Computed values

Si<sub>5</sub>Ge<sub>3</sub>SnC (Cm, #8) was studied in TM, where its density of states within about 0.4 eV of the Fermi level equals 0.076 states/eV per atom.
A (110) film of WIr2Ga (about 10 Å thick, with Al for the outermost Ga) was studied in DFT-PBEsol, where its work function equals 4.9 eV.